Relaxed structures from a DFT study of an O vacancy near the interface of orthorhombic HfO2(100) on amorphous SiO2

They can include metastable forms and reference structures, such as a clean host or a free molecule. Learned potentials proposed many of the starting structures, and made any amorphous part.

A periodic cell (Hf50O173Si37, charge +1, net moment 1 μB), relaxed in HSE06:
260
Lattice="11.2608 0 0 0.0512 11.2991 0 0 0 25.829" pbc="T T T"
O 9.654 7.959 0.008
O 11.169 10.204 0.037
O 6.703 1.069 0.163
O 2.882 6.002 0.161
O 4.95 7.624 0.222
O 9.274 1.9 0.289
O 0.36 6.767 0.308
O 7.25 8.839 0.259
O 4.871 4.141 0.411
O 2.453 10.908 0.381
Hf 2.389 1.831 0.951
Hf 9.079 4.113 0.956
Hf 1.099 4.971 0.992
Hf 3.556 9.284 1.088
Hf 11.252 8.561 1.199
Hf 4.621 5.857 1.303
Hf 6.807 10.669 1.268
Hf 10.418 0.603 1.442
Hf 5.872 2.791 1.359
Hf 8.196 7.371 1.4
O 4.214 1.604 1.775
O 8.757 10.709 1.753
O 10.866 3.7 1.852
O 6.558 6.186 1.88
O 1.861 8.423 1.884
O 0.943 1.087 2.443
O 7.663 3.318 2.417
O 2.009 3.381 2.438
O 5.3 10.045 2.389
O 3.178 5.557 2.642
O 8.856 5.586 2.573
O 4.153 7.864 2.644
O 9.879 7.901 2.555
O 6.452 1.008 2.726
O 10.993 10.186 2.672
O 0.709 6.128 2.934
O 5.28 4.023 3.013
O 7.473 8.653 2.971
O 3.013 10.678 3.015
O 9.766 1.622 3.108
Hf 4.583 0.505 3.598
Hf 0.255 2.834 3.614
Hf 7.033 5.095 3.643
Hf 2.416 7.296 3.611
Hf 9.237 9.656 3.711
Hf 7.915 1.804 4.018
Hf 3.414 4.057 4.012
Hf 10.26 6.277 4.019
Hf 5.634 8.553 3.961
Hf 1.26 10.831 3.978
O 3.492 1.968 4.457
O 10.304 4.225 4.521
O 5.807 6.501 4.479
O 1.251 8.749 4.499
O 8.073 11.058 4.528
O 0.512 1.28 5.013
O 7.271 3.556 5.047
O 9.53 8.074 5.047
O 5.05 10.316 5.007
O 2.74 5.804 5.105
O 1.67 3.535 5.211
O 8.434 5.806 5.2
O 3.928 8.05 5.242
O 10.676 10.336 5.248
O 6.161 1.295 5.309
O 9.13 2.025 5.749
O 4.656 4.253 5.712
O 0.175 6.514 5.719
O 6.926 8.794 5.672
O 2.463 11.048 5.708
Hf 2.294 1.792 6.263
Hf 9.066 4.071 6.281
Hf 4.552 6.32 6.265
Hf 0.072 8.597 6.255
Hf 6.825 10.851 6.265
Hf 10.318 0.628 6.599
Hf 1.354 5.113 6.648
Hf 8.082 7.4 6.586
Hf 3.635 9.64 6.602
Hf 5.831 2.869 6.65
O 6.393 6.214 7.109
O 1.909 8.529 7.132
O 4.111 1.741 7.178
O 10.895 3.965 7.163
O 8.638 10.792 7.165
O 0.826 1.136 7.576
O 9.859 7.934 7.629
O 5.389 10.205 7.629
O 7.604 3.43 7.701
O 3.14 5.645 7.677
O 8.74 5.669 7.816
O 4.258 7.948 7.848
O 10.995 10.174 7.801
O 6.497 1.157 7.946
O 1.983 3.38 7.908
O 0.765 6.245 8.337
O 7.498 8.535 8.326
O 9.739 1.742 8.414
O 5.236 3.947 8.412
O 3.068 10.782 8.361
Hf 4.722 0.639 8.927
Hf 0.182 2.873 8.922
Hf 6.915 5.2 8.888
Hf 2.494 7.402 8.86
Hf 9.191 9.703 8.858
Hf 1.22 10.78 9.13
Hf 10.167 6.398 9.164
Hf 7.899 1.92 9.324
Hf 3.412 4.026 9.329
Hf 5.68 8.671 9.277
O 5.674 6.58 9.682
O 1.214 8.733 9.656
O 10.272 4.335 9.806
O 3.524 1.956 9.97
O 8.248 11.221 9.95
O 0.639 1.218 10.082
O 2.725 5.821 10.24
O 9.559 8.141 10.22
O 5.159 10.438 10.214
O 10.668 10.344 10.335
O 7.272 3.705 10.384
O 8.376 5.957 10.377
O 3.868 8.176 10.538
O 6.163 1.454 10.594
O 1.596 3.537 10.591
O 4.631 4.296 11.037
O 11.263 6.551 10.996
O 6.972 8.921 10.952
O 9.109 2.208 11.129
O 2.263 10.81 11.108
Hf 4.447 6.386 11.425
Hf 0.116 8.64 11.414
Hf 2.171 1.548 11.476
Hf 9.007 4.265 11.464
Hf 9.937 0.417 11.645
Hf 6.707 10.927 11.636
Hf 1.235 5.267 11.824
Hf 8.201 7.537 11.823
Hf 5.893 3.041 12.068
O 6.363 6.342 12.149
O 1.789 8.222 12.318
Hf 3.319 9.463 12.311
O 10.821 3.994 12.472
O 0.288 1.488 12.581
O 8.434 11.051 12.566
O 2.998 5.816 12.813
O 3.456 1.013 12.939
O 9.869 8.163 12.873
O 10.954 10.303 12.91
O 8.765 5.787 12.965
O 5.152 10.354 13.038
O 6.072 1.262 13.096
O 1.911 3.293 13.214
O 7.457 3.786 13.188
O 4.602 7.713 13.168
Si 0.301 2.886 13.357
O 7.275 8.241 13.538
O 4.553 3.431 13.56
Si 6.086 7.203 13.562
Si 4.774 0.508 13.737
O 0.793 5.838 13.754
Si 10.296 9.279 13.988
Si 7.797 5.13 14.107
O 2.714 9.849 14.207
Si 3.173 3.528 14.336
Si 2.264 6.128 14.301
O 6.474 5.983 14.603
O 11.041 2.719 14.828
O 0.284 8.769 14.869
O 2.893 4.893 15.146
O 9.15 9.612 15.092
O 2.493 7.431 15.212
Si 1.868 8.928 15.2
O 4.74 0.647 15.369
O 2.863 2.367 15.429
O 8.677 4.942 15.456
O 0.392 0.32 15.964
Si 11.092 1.815 16.146
Si 4.088 1.811 16.309
O 9.439 7.344 16.405
O 5.098 3.084 16.503
O 9.543 1.63 16.567
Si 9.141 8.929 16.564
Si 9.385 5.754 16.668
O 1.757 9.54 16.746
O 10.809 5.051 17.004
Si 0.488 10.466 17.109
O 0.629 2.674 17.258
O 7.5 2.957 17.428
O 7.734 9.147 17.4
O 10.352 9.669 17.381
Si 6.029 3.507 17.743
O 3.61 1.401 17.817
Si 8.805 2.181 17.87
Si 11.139 3.862 18.059
O 6.087 5.085 18.111
O 8.622 5.531 18.061
O 0.583 0.061 18.51
O 8.415 0.863 18.746
O 9.815 3.132 18.693
Si 7.096 8.856 18.874
O 5.52 2.687 19.032
Si 7.325 5.747 18.952
O 7.269 7.319 19.237
O 5.526 9.115 19.249
Si 4.178 1.835 19.285
O 0.774 4.368 19.27
O 1.301 6.929 19.665
O 7.988 9.806 19.903
Si 0.261 10.918 19.991
Si 8.598 11.264 20.034
O 4.604 0.493 20.057
O 0.492 9.367 20.096
O 3.246 2.666 20.336
Si 1.226 5.454 20.339
O 7.468 5.021 20.375
O 3.068 8.767 20.386
Si 1.552 8.232 20.578
Si 4.681 8.794 20.626
O 2.701 5.133 20.877
O 0.696 0.514 21.199
O 5.105 4.254 21.209
O 8.186 0.757 21.347
O 5.175 7.436 21.344
Si 3.567 3.889 21.397
Si 4.611 0.196 21.649
O 0.237 5.516 21.621
Si 6.606 4.564 21.657
O 5.004 9.934 21.732
O 1.058 7.944 22.084
O 3.147 0.488 22.216
O 7.311 3.2 22.158
O 5.765 1.067 22.375
Si 7.28 1.62 22.4
Si 1.599 0.711 22.567
O 6.51 5.729 22.778
Si 0.469 6.599 22.815
Si 5.478 6.981 22.881
O 3.324 3.651 22.981
O 1.316 2.18 23.146
O 4.11 6.64 23.64
O 10.367 6.728 23.656
O 6.19 8.179 23.728
O 1.222 10.892 23.651
O 8.047 1.363 23.787
O 1.645 6.207 23.82
Si 2.474 2.861 24.12
Si 2.846 6.938 24.649
O 3.262 1.712 24.904
O 2.685 8.468 25.125
Si 5.877 8.657 25.227
Si 1.146 11.055 25.248
Si 7.895 1.91 25.279
Si 10.157 6.418 25.256
O 1.876 3.575 25.494
O 10.647 4.782 25.522
O 7.413 3.411 25.609
O 5.207 10.082 25.603
O 0.579 1.219 25.755
O 8.606 5.877 25.799

A periodic cell (Hf50O173Si37), relaxed in HSE06:
260
Lattice="11.2608 0 0 0.0512 11.2991 0 0 0 25.829" pbc="T T T"
O 9.654 7.967 0.004
O 11.175 10.214 0.039
O 6.701 1.079 0.159
O 2.878 6.003 0.171
O 4.952 7.63 0.226
O 9.266 1.903 0.287
O 0.349 6.763 0.316
O 7.249 8.839 0.26
O 4.869 4.142 0.421
O 2.457 10.912 0.382
Hf 2.398 1.835 0.938
Hf 9.077 4.113 0.944
Hf 1.091 4.958 0.959
Hf 3.556 9.281 1.072
Hf 11.255 8.567 1.191
Hf 4.624 5.863 1.297
Hf 6.807 10.676 1.252
Hf 10.421 0.607 1.429
Hf 5.88 2.791 1.356
Hf 8.201 7.374 1.397
O 8.757 10.707 1.747
O 4.22 1.605 1.778
O 10.864 3.699 1.844
O 6.561 6.185 1.877
O 1.86 8.428 1.887
O 0.943 1.093 2.443
O 7.67 3.323 2.416
O 2.013 3.393 2.429
O 5.31 10.053 2.386
O 8.86 5.589 2.571
O 4.154 7.877 2.642
O 9.886 7.904 2.551
O 6.46 1.013 2.722
O 3.209 5.567 2.661
O 10.994 10.19 2.67
O 0.72 6.125 2.94
O 5.291 4.01 3.025
O 7.479 8.643 2.978
O 3.017 10.684 3.023
O 9.768 1.622 3.106
Hf 4.588 0.51 3.592
Hf 0.261 2.837 3.604
Hf 7.036 5.097 3.639
Hf 2.418 7.298 3.607
Hf 9.239 9.659 3.705
Hf 7.92 1.808 4.012
Hf 3.42 4.059 4.012
Hf 10.267 6.278 4.012
Hf 5.636 8.558 3.955
Hf 1.261 10.836 3.972
O 3.492 1.969 4.457
O 10.306 4.225 4.518
O 5.809 6.503 4.478
O 1.253 8.752 4.501
O 8.075 11.059 4.525
O 0.514 1.285 5.011
O 7.276 3.559 5.047
O 9.534 8.076 5.043
O 5.052 10.319 5.005
O 2.74 5.808 5.112
O 1.673 3.539 5.209
O 8.438 5.808 5.199
O 3.931 8.054 5.24
O 10.677 10.339 5.247
O 6.163 1.298 5.306
O 9.132 2.027 5.749
O 4.658 4.256 5.715
O 0.174 6.515 5.721
O 6.927 8.796 5.672
O 2.46 11.05 5.711
Hf 2.294 1.794 6.26
Hf 9.07 4.073 6.278
Hf 4.554 6.324 6.263
Hf 0.073 8.6 6.253
Hf 6.827 10.854 6.262
Hf 10.321 0.63 6.596
Hf 5.835 2.871 6.648
Hf 1.357 5.116 6.648
Hf 8.085 7.402 6.582
Hf 3.636 9.643 6.598
O 6.396 6.214 7.107
O 1.91 8.53 7.132
O 4.112 1.742 7.175
O 10.897 3.966 7.162
O 8.64 10.793 7.162
O 0.828 1.139 7.574
O 9.861 7.935 7.627
O 5.39 10.209 7.625
O 7.607 3.432 7.699
O 3.143 5.647 7.68
O 8.743 5.67 7.816
O 4.259 7.951 7.842
O 10.996 10.177 7.801
O 6.499 1.16 7.941
O 1.984 3.382 7.907
O 0.766 6.245 8.338
O 7.499 8.536 8.322
O 9.741 1.743 8.412
O 5.238 3.946 8.412
O 3.069 10.783 8.362
Hf 4.724 0.644 8.925
Hf 0.185 2.874 8.922
Hf 6.917 5.201 8.889
Hf 2.496 7.406 8.862
Hf 9.191 9.703 8.857
Hf 1.222 10.778 9.133
Hf 10.169 6.398 9.166
Hf 7.902 1.92 9.324
Hf 3.413 4.029 9.331
Hf 5.679 8.673 9.274
O 5.674 6.581 9.676
O 1.207 8.731 9.653
O 10.274 4.333 9.808
O 8.245 11.221 9.943
O 3.524 1.957 9.97
O 0.642 1.219 10.078
O 2.721 5.822 10.24
O 9.559 8.141 10.216
O 5.162 10.442 10.207
O 10.666 10.345 10.336
O 7.275 3.705 10.381
O 8.377 5.955 10.375
O 3.869 8.179 10.528
O 6.162 1.457 10.586
O 1.598 3.537 10.592
O 6.973 8.922 10.946
O 4.633 4.302 11.03
O 11.258 6.545 11.001
O 9.11 2.206 11.129
O 2.256 10.809 11.11
Hf 4.44 6.393 11.422
Hf 0.111 8.639 11.42
Hf 2.169 1.549 11.48
Hf 9.009 4.264 11.469
Hf 6.704 10.928 11.633
Hf 9.94 0.414 11.652
Hf 1.232 5.262 11.834
Hf 8.198 7.536 11.823
Hf 5.891 3.044 12.066
O 6.356 6.347 12.141
O 1.793 8.213 12.302
Hf 3.309 9.467 12.331
O 10.819 3.985 12.486
O 0.291 1.486 12.577
O 8.43 11.054 12.56
O 2.998 5.816 12.813
O 3.455 1 12.934
O 9.862 8.164 12.867
O 10.948 10.295 12.913
O 8.757 5.786 12.963
O 5.155 10.354 13.037
O 6.07 1.263 13.086
O 1.907 3.288 13.221
O 7.454 3.788 13.182
O 4.598 7.718 13.162
Si 0.298 2.874 13.378
O 4.546 3.43 13.545
O 7.269 8.243 13.529
Si 6.082 7.204 13.558
Si 4.777 0.507 13.738
O 0.797 5.836 13.758
Si 10.295 9.268 14
Si 7.793 5.128 14.113
O 2.7 9.843 14.211
Si 3.174 3.524 14.341
Si 2.268 6.13 14.307
O 6.464 5.981 14.593
O 11.036 2.681 14.839
O 0.291 8.732 14.841
O 2.901 4.893 15.144
O 9.15 9.604 15.094
O 2.502 7.433 15.211
Si 1.856 8.927 15.223
O 4.747 0.646 15.364
O 2.876 2.362 15.426
O 8.667 4.937 15.454
O 0.392 0.306 16.002
Si 11.079 1.795 16.183
Si 4.1 1.81 16.317
O 9.428 7.337 16.378
O 5.111 3.08 16.499
O 9.532 1.63 16.596
Si 9.136 8.924 16.578
Si 9.375 5.754 16.674
O 1.745 9.531 16.754
O 10.794 5.045 17
Si 0.493 10.472 17.185
O 0.626 2.683 17.263
O 7.507 2.965 17.447
O 7.731 9.136 17.401
O 10.361 9.637 17.375
O 3.611 1.393 17.81
Si 6.036 3.507 17.753
Si 8.789 2.149 17.924
Si 11.124 3.861 18.069
O 6.079 5.092 18.107
O 8.608 5.546 18.062
O 0.562 0.026 18.568
O 9.809 3.138 18.708
O 8.386 0.868 18.797
Si 7.132 8.898 18.917
O 5.494 2.696 19.032
Si 7.309 5.77 18.953
O 7.262 7.336 19.246
Si 4.163 1.826 19.287
O 0.769 4.396 19.261
O 5.543 9.132 19.269
O 1.297 6.956 19.665
O 8.041 9.822 19.898
Si 11.255 10.919 20.031
O 4.582 0.49 20.061
O 0.436 9.372 20.13
Si 8.856 11.227 20.052
O 3.225 2.67 20.323
Si 1.228 5.483 20.327
O 7.45 5.026 20.369
O 3.063 8.779 20.369
Si 1.526 8.285 20.563
Si 4.67 8.807 20.622
O 2.701 5.142 20.867
O 0.686 0.47 21.199
O 5.096 4.237 21.216
O 8.243 0.727 21.346
O 5.155 7.439 21.345
Si 3.552 3.887 21.381
Si 6.604 4.54 21.648
O 0.244 5.529 21.619
Si 4.615 0.197 21.653
O 4.98 9.929 21.75
O 7.32 3.181 22.136
O 1.102 7.945 22.094
O 3.163 0.517 22.244
Si 7.323 1.583 22.343
O 5.791 1.055 22.359
Si 1.584 0.683 22.52
O 6.499 5.711 22.772
Si 0.482 6.615 22.804
Si 5.474 6.97 22.866
O 3.298 3.653 22.969
O 1.308 2.146 23.154
O 4.113 6.634 23.653
O 10.377 6.742 23.652
O 6.195 8.159 23.728
O 1.246 10.877 23.651
O 8.048 1.37 23.777
O 1.634 6.201 23.838
Si 2.463 2.84 24.097
Si 2.843 6.93 24.646
O 3.277 1.729 24.916
O 2.683 8.46 25.136
Si 10.157 6.425 25.244
Si 5.881 8.653 25.217
Si 1.155 11.06 25.234
Si 7.891 1.915 25.256
O 1.865 3.57 25.477
O 10.641 4.781 25.508
O 7.411 3.416 25.61
O 5.211 10.079 25.596
O 0.585 1.221 25.756
O 8.607 5.883 25.795
